Task: estimate the r2SCAN result for Ba4Ti3O10 (Fmm2, No. 42).
Answer: modulus of rigidity 56 GPa and Young modulus 143 GPa